crystal & case & theory & remark & oxygen-17 quadrupolar coupling C_Q [MHz] & EFG asymmetry parameter η \\
\hline
amorphous In-Ga-Zn oxide (In:Ga:Zn = 3:2:1) & O atom (bonded to 2 In and 1 Zn; to 2 In, 1 Ga and 1 Zn without the defect; 3.43 Å from the defect) at interstitial H (charge -1; as H on metal; nearest metals Ga at 1.6 Å, In at 2.3 Å, Zn at 2.7 Å, In at 2.8 Å and In at 3.3 Å) & r2SCAN & such values missed their lab check; a learned potential made the glass; usually not the lowest form at this charge & 3.51 & 0.32 \\